With r2SCAN meta-GGA, we obtain for SrNiSeO6 (P312) a lowest optical phonon at the zone centre (negative if imaginary) of 126.7 cm⁻¹, a mean electronic relative permittivity of 5.026 and a long-wavelength refractive index (mean over directions) of 2.242.

Calculations on Sc$_2$ZrIn intermetallic (#123) (+2% (001) biaxial strain, out-of-plane dimension fixed) with DFT-LDA yield a lowest optical phonon at the zone centre (negative if imaginary) of 104.1 cm⁻¹.